1. CuLaSi in P63/mmc, -3% uniaxial deformation along [11-20]: r2SCAN lowest optical phonon at the zone centre (negative if imaginary) 78.79 cm⁻¹
2. CoNi3 in R-3m, (0001) plane strained biaxially by +2.4%: EAM (force field) lowest optical phonon at the zone centre (negative if imaginary) 86.05 cm⁻¹
3. Au2Ga2HfSr in P-6m2: PBEsol lowest optical phonon at the zone centre (negative if imaginary) 74.54 cm⁻¹, resistivity from phonons at 300 K (in the basal plane) 19.13 μΩ cm, resistivity from phonons at 300 K (along c) 27.41 μΩ cm, electron-phonon coupling constant λ 0.216, electrons' mean free path at 300 K 11.78 nm
4. AgCdCuSiTe4 in I-4, +2% biaxial strain parallel to (110), zero out-of-plane strain: SevenNet-l3i5 (machine-learned potential) lowest optical phonon at the zone centre (negative if imaginary) 37.39 cm⁻¹